DFT results

1. a-Si3N4 with 4.3 NH2/nm² and 4.3 NH/nm², reaction [C4H6O2]H* + RuO4 → [C4H6O2]ORuO2(OH)* at a full inhibitor layer of butanoic acid (bound by nPrCOOH + NH2* → C4H7O2* + NH3; 4.3 per nm²), less one molecule per cell,, 1.16 nm² periodic slab model: r2SCAN+rVV10 (remark: not checked against measurements; its edge-sharing tetrahedra may be unusually reactive; one patch of a glass that a learned potential made; the slab has a lower form) transition-state energy relative to the separated reactants 0.62 eV, activation barrier relative to the adsorbed state 1.13 eV, adsorbed-product state energy with respect to the isolated reactants -1.04 eV
2. CH2NC(CH3)NC adsorbed on the Ru (0001) facet: r2SCAN+rVV10//rev-vdW-DF2 (remark: the same calculation in rev-vdW-DF2 missed its lab check) reaction energy to form it from the gases CH4, NH3 and H2 4.52 eV
3. non-crystalline HfO2 with 6.7 surface OH groups per square nanometer, reaction WCl5 → WCl4* + Cl*, 1.19 nm² surface unit cell, gas-phase pressure of 10 Pa: transition-state theory on HSE06-D3(BJ)//r2SCAN+rVV10 (remark: r2SCAN+rVV10 missed its lab check on sticking probabilities; a higher saddle may lie on the way; one patch of a glass that a learned potential made; other bonds change too) log10 k_r (reverse reaction, k_r in s⁻¹) at 250 °C 2.8
4. a-InGaZnO4, O atom (neighbours Zn at 1.94 Å (which has 5 O), Zn at 2.00 Å (4 O), In at 2.06 Å (5 O), Zn at 2.20 Å (6 O); 3.27 Å from the defect) at an O vacancy holding one H (charge -1; as H on metal; the missing O was bonded to 3 In and 1 Ga; nearest metals In at 2.1 Å, In at 2.3 Å, Ga at 2.4 Å, In at 2.6 Å and Ga at 3.7 Å): LAK ΔSCF on r2SCAN geometries (remark: not checked against measurements; a learned potential made the glass; metals trap two of the electrons, and in HSE06 such forms are almost never as stable as charge +1; without the cell's charged background, about 0.2 eV higher per unit of positive charge) ΔBE(O 1s) relative to the O mean in the defect-free film -0.94 eV